First-principles data

Ca6Sn2NF (Fm-3m), n-type conduction by r²SCAN+SOC (remark: The undoped crystal's own electrons and holes change the coefficient by 10 μV/K or more up to 10¹⁸ per cm³ at 600 K and up to 10¹⁹ at 900 K, and the second set's often at heavier doping and lower temperature too. Those values hang on the gap, and on giving electrons and holes the same relaxation time. r2SCAN usually makes a gap too narrow. HSE06 gives these bands a gap of 0.51 eV) => Seebeck coefficient S at T = 600 K and doping concentration 1e+18 cm⁻³ -157 μV K⁻¹, Seebeck coefficient S at T = 600 K and doping concentration 1e+19 cm⁻³ -246 μV K⁻¹, Seebeck coefficient S at T = 600 K and doping concentration 1e+20 cm⁻³ -108 μV K⁻¹
BeZnSi2As4 (I-4), T = 600 K by r2SCAN meta-GGA => lattice thermal conductivity along the a axis within a single 100 nm grain 7.2 W/m·K, b-axis κ_ph within one 100 nm crystallite 7.2 W/m·K, lattice contribution to the thermal conductivity along c within one grain of size 100 nm 5.9 W/m·K